## cubic AsB in F-43m, N_i, q = -1, without phonon-carrier scattering
HSE06 (partly with r2SCAN force constants) + T-matrix and Boltzmann transport results
remark: the same calculation in r2SCAN missed its lab check on dopants that give free carriers; from a small supercell, whose images affect the defect strongly; rough, as an atom is too loosely held to be harmonic; rough, as it relaxed to another structure than r2SCAN's; that move may be an artifact of one k-point; rough, as its distortion may be an artifact of one k-point
defect density threshold for 10% suppression of κph at T = 300 K: 7.5e+17 cm⁻³
defect density threshold for 50% suppression of κph at T = 300 K: 8.1e+18 cm⁻³

## gaseous Mn(EtCp)2, name: bis(ethylcyclopentadienyl)manganese
ωB97M-V without VV10//ωB97X-D3(BJ) results
remark: not checked against measurements; a ground state's spin is unsure
orientationally averaged static electronic polarizability: 25.4 Å^3

## copper cluster (n = 5) on a bare ZrN(100) substrate, minimum-energy configuration found, non-reacted with the surface
RPBE results
remark: the same calculation in r2SCAN+rVV10 missed its lab check; the flat form isn't level
Eb = [n E_adatom/slab − E_cluster/slab − (n − 1) E_slab]/n: 0.47 eV
energy per metal atom referenced to the bulk phase of the metal: 0.76 eV
mean adsorption energy per atom relative to free atoms (positive = exothermic): 2.28 eV
dissociation energy into adsorbed 3-atom and 2-atom clusters: 1.36 eV

## OH-terminated amorphous HfO2 (6.7 OH nm⁻²), reaction Si(nPr)(OMe)3 → Si(nPr)(OMe)2* + OMe* (with further changes of bonds; Si(nPr)(OMe)3 = trimethoxy(propyl)silane), 1.19 nm² supercell
r2SCAN+rVV10 results
remark: not checked against measurements; one patch of a glass that a learned potential made; other bonds change too
ΔE_rxn (separated reactants → adsorbed products): -1.93 eV

## gas-phase reaction Fe(acac)3 + NH3 → Fe(NH2)(acac)2 + Hacac, acac: acetylacetonato
ωB97M-V//PBE0-D3(BJ) results
remark: not checked against measurements; a ground state's spin is unsure
reaction enthalpy at 298 K: 96.0 kJ mol⁻¹
ΔGr at 298 K and 1 bar: 79 kJ mol⁻¹
ΔGr at 500 K and 1 bar: 65 kJ mol⁻¹
ΔGr at 700 K and 1 bar: 51 kJ mol⁻¹

## gas-phase reaction e + RhH(OAc)2 → RhH(OAc) + OAc⁺ + 2e with rearrangement of the cation
r2SCAN-D4//ωB97X-D3(BJ) results
remark: not checked against measurements
thermochemical threshold at 0 K: 12.10 eV

## NTa in P-6m2, WC-type, [2-1-10] tension under a constant hydrostatic pressure of 4 GPa, other stress components relaxed, stress and strain relative to the hydrostatic state
RPBE results
true stress σ at a tensile strain of 15%: 53.3 GPa
true stress σ at a tensile strain of 17.5%: 57.2 GPa
true stress σ at a tensile strain of 20%: 59.9 GPa
true stress σ at a tensile strain of 22.5%: 61.3 GPa
true stress σ at a tensile strain of 25%: 61.3 GPa
true stress σ at a tensile strain of 27.5%: 60.6 GPa

## ZB AsGa, Cu_i, charge state +1
HSE results
remark: rough, as it relaxed to another structure than r2SCAN's; that move may be an artifact of one k-point
separation between the copper atom and each of its 4 nearest arsenic atoms: 2.51 Å
Cu–As bond-stretching stiffness for each of the 4 As atoms closest to Cu: 2.3 eV/Å²
separation between the copper atom and each of its 6 nearest gallium atoms: 2.88 Å
Cu–Ga bond-stretching stiffness for each of the 6 Ga atoms closest to Cu: 0.8 eV/Å²

## F at the Σ7 (321)[-111] symmetric tilt grain boundary in bcc Mo, interstitial, 5.38 solute atoms per nm²
r2SCAN + Landauer transport results
remark: this method missed its lab check on pure metals' clean boundaries; may not be converged
RA_doped − RA_clean: 0.335 fΩ m²
areal resistance: 1.10 fΩ m²
mean electron reflectivity: 56.7 %
areal Landauer conductance: 0.5148 ×10¹⁵ S/m²

## sinoite (N2OSi2), V_O-B_Si associate, charge 0, spin 1/2, about C1 symmetry, nucleus: N with 3 Si at 1.72 to 1.74 Å, 1.74 Å from the atom with the most spin
PBEsol on HSE06 geometries results
isotropic hyperfine parameter A_iso of ¹⁴N: 26.2 MHz
¹⁴N anisotropic hyperfine constant b (A∥ = a + 2b): 4.28 MHz
¹⁴N nuclear quadrupole coupling constant: -1.90 MHz
Voronoi spin population of the atom: 0.088 electrons

## near-interfacial V_O defect containing 2 added H atoms, a-SiO2 on a-InGaZnO4, distance from interface 1 into the amorphous SiO2: 1.6 Å
HSE results
remark: one site in one model; its depth differs with its charge
net spin moment, q = +2: 0.00 μ_B

## gas-phase dissociation YH(OMe)2⁻ → YH(OMe)⁻ + OCH3
ωB97M-V//ωB97X-D3(BJ) results
remark: not checked against measurements
0 K dissociation energy: 4.59 eV

## gaseous Te(OH)(OiPr)⁺, doublet, cation of: hydroxo(isopropoxo)tellurium
ωB97X-D3(BJ) results
net atomic charge of tellurium in the Hirshfeld scheme: 0.85 e
hydroxo ligand Hirshfeld charge q(OH): 0.00 e
sum of Hirshfeld atomic charges over the isopropoxido ligand: 0.15 e
Hirshfeld spin density on Te: 0.72
spin population (Hirshfeld) of the hydroxido ligand: 0.11
Hirshfeld fragment spin of the propan-2-olato ligand: 0.17

## 4-layer WSe2 slab with the stacking sequence AbA BcB AbA BcB, sites labeled bottom to top, uppercase for anions, carriers induced equally by top and bottom gates, Fermi-Dirac occupations at 300 K, frozen geometry
rev-vdW-DF2 with spin-orbit coupling results
remark: not checked against measurements; rough if the carriers fill a light pocket
Fermi level measured upward from the valence band edge for a 2D hole concentration of 3×10¹³ cm⁻²: -54 meV
Fermi level measured upward from the valence band edge for a 2D hole concentration of 1×10¹³ cm⁻²: 0 meV
Fermi level measured upward from the valence band edge for a 2D hole concentration of 0.3×10¹³ cm⁻²: 41 meV
height of the Fermi level above the bottom of the conduction band at 0.3×10¹³ electrons per square centimeter: -44 meV
height of the Fermi level above the bottom of the conduction band at 1×10¹³ electrons per square centimeter: -6 meV
height of the Fermi level above the bottom of the conduction band at 3×10¹³ electrons per square centimeter: 38 meV

## an isolated pair of neutral Mg and Rb atoms, lowest electronic state found, relative to the separate atoms
scalar-relativistic r2SCAN results
remark: not checked against measurements
interaction energy at a separation of 1.8 Å: 7.540 eV
interaction energy at a separation of 2 Å: 4.625 eV
interaction energy at a separation of 2.2 Å: 2.983 eV
interaction energy at a separation of 2.4 Å: 1.972 eV
interaction energy at a separation of 2.6 Å: 1.320 eV
interaction energy at a separation of 2.8 Å: 0.797 eV

## gas-phase dissociative electron attachment e⁻ + nPrOH → nPr + OH⁻, parent molecule: 1-propanol
PBE0-D3(BJ)//ωB97X-D3(BJ) results
remark: not checked against measurements
thermochemical threshold at 0 K: 2.27 eV

## AgTi2 in I4/mmm
RPBE + Boltzmann transport with electron-phonon scattering results
remark: the same calculation in r2SCAN missed its lab check
electrical resistivity due to phonon scattering at 295 K, current along a: 30.1 μΩ·cm
phonon-limited electrical resistivity along c at 295 K: 20.7 μΩ·cm
phonon-limited resistivity 3/Tr(σ) at 295 K: 26.1 μΩ·cm
electron mean free path λ at 295 K, from the ρλ product and the phonon-limited resistivity: 5.46 nm

## N dangling bond (backed by three Ga) near the interface of SiO₂ on the polar faces of Al₀.₂₅Ga₀.₇₅N, N-face Al₀.₂₅Ga₀.₇₅N(000-1)/SiO₂, interface no. 2, 1.1 Å on the Al₀.₂₅Ga₀.₇₅N side
HSE results
remark: one site in one model; this method failed its lab check on Si and SiC
defect transition level (0/-1) above EV of Al0.25Ga0.75N: 1.99 eV
EC − Et (0/-1, Al0.25Ga0.75N): 1.73 eV
trap energy ET − EV for the 0/-1 transition, with respect to the a-SiO2 valence band: 2.87 eV
Ec − E(0/-1), amorphous SiO2: 4.60 eV

## a-SiO2 with an areal fluorine density of 4.1×10¹⁴ cm⁻², ligand transfer F* + Hhfac → hfac* + HF, which hands hfac to a top Si atom (originally bonded to 3 O and 1 F), 1.45 nm² surface cell
rev-vdW-DF2//r2SCAN+rVV10 results
remark: r2SCAN+rVV10 missed its lab check on barriers; a lower path may exist; one patch of a glass that a learned potential made
energy barrier from the adsorbed state: 1.48 eV
TS energy relative to separated reactants: 0.94 eV
reverse activation energy from the adsorbed products: 0.36 eV
max_(i<j) (Ej − Ei) along the reaction path, including desorption: 1.48 eV

## transition state of the gas-phase abstraction Sc(MeCp)3 + H → Sc(cyclo[C(CH2)CHCHCHCH])(MeCp)2 + H2, doublet pathway
ωB97X-D3(BJ) results
imaginary frequency magnitude: 1164 cm^-1
length of the additional Sc-H bond between the two reactants: 2.40 Å
Mayer bond order for the additional inter-reactant Sc-H bond: 0.21
net charge of the first reactant fragment from Hirshfeld population analysis: -0.03 e
Nα − Nβ on the first reactant fragment: 0.66

## rutile SnO2 in P42/mnm, Y on Sn's site
HSE results
remark: a lower state may be missing; a further charge may be stable; not checked against measurements
lower limit of the stable charge states: -1 e

## α-Al2O3(0001) (hydroxylated, bridging OH: 15.3 nm⁻²), band of the rock of CH3 bonded to Si (mixed with the bend of OH bonded to two Al; the highest in wavenumber of 3 such; 3 modes per cell) at the reacting site after the step O-H* + SiMe3Cl → O-SiMe3* + HCl, cell area 1.4 nm²
GGA-PBEsol results
remark: not checked against measurements; the product may have lower forms
infrared band strength per cell for out-of-plane polarisation: 19 km/mol

## AlN(0001) fully covered by NH2 and NH3 in a 3:1 ratio, one per top Al site, reaction Mo(MeCp)(CO)2(NO) → Mo(MeCp)(CO)(NO)* + CO (Mo(MeCp)(CO)2(NO) = dicarbonyl(methylcyclopentadienyl)(nitrosyl)molybdenum), 1.00 nm² slab cell, gas phase at 10 Pa
transition-state theory on HSE06-D3(BJ)//r2SCAN+rVV10 results
remark: r2SCAN+rVV10 missed its lab check on sticking probabilities; the polar slab has an unscreened field
common logarithm of the net per-site reaction rate in s⁻¹ at 150 °C, competition from other reactions ignored: -13.4
common logarithm of the net per-site reaction rate in s⁻¹ at 250 °C, competition from other reactions ignored: -11.1
common logarithm of the net per-site reaction rate in s⁻¹ at 350 °C, competition from other reactions ignored: -9.5
common logarithm of the net per-site reaction rate in s⁻¹ at 450 °C, competition from other reactions ignored: -8.3

## amorphous phase of In-Ga-Zn-O with 2:1:1 cation stoichiometry, O atom (bonded to 1 In, 1 Ga and 1 Zn; to 2 In, 1 Ga and 1 Zn without the defect; 3.46 Å from the defect) at an O vacancy (charge +2; the missing O was bonded to 3 In and 1 Zn; nearest metals In at 2.4 Å, Zn at 2.5 Å, In at 2.6 Å, In at 2.6 Å and In at 3.4 Å)
r²SCAN results
remark: not checked against measurements; a learned potential made the glass; without the cell's charged background, about 0.2 eV higher per unit of positive charge; with the core hole its sign may differ
initial-state ΔBE(O 1s) vs. the O mean in the defect-free film: 0.30 eV
initial-state chemical shift of the O 1s XPS binding energy from the same atom's defect-free value: -0.43 eV

## Cl-covered Si(001)-2×1, strained by +3.0% in its plane, reaction H(g) + Cl* → HCl(g) (abstraction by a radical) at a surface Si atom, 2.51 nm² surface cell
transition-state theory on rev-vdW-DF2//r2SCAN+rVV10 results
remark: r2SCAN+rVV10 missed its lab check on barriers
log10 of the reaction rate per free site in s⁻¹ from the gas at 1 Torr and 400 °C: 5.4
log10 of the reaction rate per free site in s⁻¹ from the gas at 1 Torr and 600 °C: 5.6

## transition state 1 of the B(OH)2-OB(OH)2 + HF2⁻ reaction in water (B–O scission, cluster model of B2O3), 3 further explicit waters, etchant at 1 mol/L, associative path; at this point: B-F forms and H transfer
ωB97M-V/SMD//B3LYP-D4 results
B-O Wiberg bond order (bond to the leaving group): 0.82
charge of the central B in Knizia's intrinsic atomic orbital scheme: 0.93 e
net atomic charge of the leaving O from IAO population analysis: -0.76 e
B-F Wiberg bond order (forming bond): 0.28

## polar o-Hf0.5Zr0.5O2 co-doped with cation-site V (12.5%) and anion-site N (6.25%), no applied stress, one quasirandom Hf14Zr14V4O60N4 supercell, single-domain homogeneous reversal by way of the T phase (P4_2/nmc)
DFT-LDA results
remark: the same calculation in r2SCAN+rVV10 missed its lab check; the tetragonal structure is distorted; real films switch at far lower fields
intrinsic switching field from the maximum slope of the energy path, forward: 20.5 MV/cm
intrinsic coercive field from the maximum slope of the switching path, backward: 18.4 MV/cm

## gaseous Te(OH)
PBE0-D3(BJ) results
electric dipole moment: 1.30 D
E(HOMO): -6.22 eV
theoretical energy difference between the LUMO and the HOMO: 2.49 eV
E_ZPE: 33.0 kJ mol⁻¹
standard absolute molar entropy, 298 K: 260 J/(mol K)
harmonic ν̃ of the most intense IR band: 3871 cm^-1

## dissociation of gaseous V(OH)2 into V(OH) and OH
B2GP-PLYP-D3(BJ)//ωB97X-D3(BJ) results
remark: not checked against measurements
bond dissociation energy at 0 K: 5.27 eV

## wurtzite ZnO with Be on 8.33% of the cation sites, (0001) film at 0% biaxial strain, one quasi-random Zn44Be4O48 cell
r2SCAN+rVV10 results
mass density ρ: 5.683 g/cc
effective polar-mode frequency perpendicular to the c-axis: 422 cm^-1
effective polar phonon frequency parallel to c: 401 cm^-1

## gaseous TeH(CF3), name: hydrido(trifluoromethyl)tellurium
ωB97M-V//ωB97X-D3(BJ) results
Te(5p) character of the attached electron's orbital at the anion's equilibrium geometry: 57 %
C(2s) character of the attached electron's orbital at the anion's equilibrium geometry: 16 %
C(2p) character of the attached electron's orbital at the anion's equilibrium geometry: 12 %
F(2p) character of the attached electron's orbital at the anion's equilibrium geometry: 7 %
excess-electron MO fraction outside the free atoms' occupied AO shells (optimized anion): 7 %
RMS radius of the excess-electron orbital in the relaxed anion: 2.1 Å

## ZnTe in F-43m, interstitial Ru
r2SCAN+rVV10 results
net atomic charge of Ru from Bader analysis, defect charge state +2: 0.16 e
net atomic charge of Ru from Bader analysis, defect charge state 0: -0.02 e
net atomic charge of Ru from Bader analysis, defect charge state -2: -0.48 e